Simulation summary

Sc₃AlN₄ (I4/mmm, No. 139); HSEsol; calculated smallest direct gap 1.308 eV
TiTa7 (P4/mmm); LDA; density of states within about 0.2 eV of the Fermi level 1.577 states/eV per atom